According to vdW-DF2, Na (space group Im-3m) (+1% biaxial strain in the (110) plane, other dimensions held) has a calculated energy band gap of 0.0 eV. Experiment gives unstrained Na (bcc, Im-3m) a band gap of 0 eV (a metal, no gap). According to DFT-LDA, wurtzite CdTe (space group P63mc) has a bulk modulus B of 46 GPa. When CdTe (zincblende, F-43m) is measured, the bulk modulus is 42.4 GPa. According to PET-OMAD-S (machine-learned potential), SrZn5 (space group No. 191) (remark: without LO-TO splitting) has a highest-frequency Γ mode without LO–TO splitting of 213 1/cm. According to PET-OMAD-S (machine-learned potential), KTaO3 (space group No. 221) (-1.5% uniaxial strain along [001]) has a strain-induced change in total energy of 3.864 meV atom⁻¹ and a uniaxial stress (tension positive) of -6.656 GPa. According to DFT (PBEsol), AlB2-type MgB2 (space group No. 191) has a min. optical phonon freq. at Γ (imag. as negative) of 339.3 1/cm, a ρ_ab (phonon-limited, 300 K) of 6.035 μΩ·cm, a ρ_c (phonon-limited, 300 K) of 5.658 μΩ·cm, an electron-phonon coupling constant λ of 0.606 and an electron MFP at 300 K of 19.42 nm. Experiment gives it a resistivity of 8 μΩ cm (AlB2 type, 273 K) and an electron–phonon coupling constant of 0.9 (by McMillan's formula, from measured Tc and average phonon energy, mu* = 0.1 assumed). According to r2SCAN meta-GGA, AuCuSn2 (space group No. 164) has a (ρλ)_avg over directions of 9.939 10⁻¹⁶ Ω m², a basal-plane ρλ of 9.185 10⁻¹⁶ Ω m², a ρ_0λ along c of 11.89 10⁻¹⁶ Ω m², a Poisson's ratio from the Hill-averaged bulk and shear moduli of 0.340, a v_L (polycrystal) of 3.635 km/s and a polycrystalline shear wave velocity of 1.791 km/s. At the PBE0 level, GaBP2 (space group No. 115) shows a calculated energy band gap of 1.8 eV. According to DFT (PBEsol), fcc Ca (space group Fm-3m) (+1% biaxial strain in the (111) plane) (remark: doubtful) has a ρ_c (phonon-limited, 300 K) of 9.554 μΩ·cm and an electron-phonon coupling constant λ of 0.140. Experiment gives unstrained Ca (Fm-3m) a resistivity of 3.6 μΩ cm (298 K, conductivity).